DFT results

According to r2SCAN meta-GGA, rhombohedral IrZnZr6 (R-3, #148) has a calculated bandgap of 0.0 eV.